Calculated properties

tetragonal PaPo₂ (#129)
functional: r2SCAN+rVV10
average volume per atom: 33.1 A^3/atom

orthorhombic Nb₂Ni₂RuSi₄ (#64)
functional: PBE
average volume per atom: 13.5 A^3/atom